Within DFT-r2SCAN, Mg1 P4 [P2_1/c, no. 14] (element: Cu) is found to have an average Cu binding energy at interstitial sites of -0.30 eV/atom and a volume expansion upon Cu insertion of 10.6 %.